Calculated properties

| Compound | Case | Functional | Remark | Result |
|---|---|---|---|---|
| clean (110)-oriented RuAl surface | surface Al atom (bonded to 6 Ru and 3 Al, and to S of the adsorbate; level with the adsorbate-free surface's top heavy atom) beside adsorbed atomic S, areal coverage of 1.00 per square nanometer | RPBE ΔSCF on r2SCAN+rVV10 geometries | its lab check passed, but had no case like this; its calibration, in a metal, may not carry over | Al 2p3/2 BE (vs. EF, one-point calibration to experiment) 72.25 eV |
| amorphous Al2O3 with 7.2 OH per nm² | surface Al atom (bonded to 4 O, and to N of the adsorbate; 1.5 Å below the adsorbate-free surface's top heavy atom) beside intact adsorbed NH, coverage 0.90 per nm² | r2SCAN ΔSCF on r2SCAN+rVV10 geometries | one small patch, and a learned potential made the glass; the surface is metastable, as it has a lower form; its calibration, in a metal, may not carry over; at best metastable, as a reacted form is lower; a bond of the surface opens | Al 2p3/2 core-level binding energy (CLBE, from the surface's pre-adsorption vacuum level, aligned to one measured peak) 79.94 eV |
| clean (110)-oriented NiAl surface | surface Al atom (bonded to 6 Ni and 2 Al, and to Cl of the adsorbate; 0.2 Å above the adsorbate-free surface's top heavy atom; one of 4 alike) beside intact adsorbed WCl5, areal coverage of 1.08 per square nanometer | RPBE ΔSCF on r2SCAN+rVV10 geometries | its lab check passed, but had no case like this; its calibration, in a metal, may not carry over | Al 2p3/2 BE (vs. EF, one-point calibration to experiment) 72.64 eV |
| clean (101̄0)-oriented AlN surface | surface Al atom (bonded to 3 N, and to Cl of the adsorbate; level with the adsorbate-free surface's top heavy atom; Al-N 1.78 to 1.90 Å, Al-adsorbate Cl 2.35 Å; one of 2 alike) beside intact adsorbed ZrCl4, areal coverage of 1.08 per square nanometer | PBEsol ΔSCF on r2SCAN+rVV10 geometries | its lab check passed, but had no case like this; its calibration, in a metal, may not carry over | Al 2p3/2 core-level binding energy (CLBE, from the surface's pre-adsorption vacuum level, aligned to one measured peak) 77.97 eV |
| (101) surface of α-cristobalite SiO₂ with Si-CH₃ groups at a coverage of 4.9 nm⁻² | Al atom (bonded to 3 Cl, and to O of the surface) of intact adsorbed AlCl3, areal coverage of 0.61 per square nanometer | r2SCAN ΔSCF on r2SCAN+rVV10 geometries | its lab check passed, but had no case like this; its calibration, in a metal, may not carry over | Al 2p3/2 core-level binding energy (CLBE, from the surface's pre-adsorption vacuum level, aligned to one measured peak) 80.23 eV |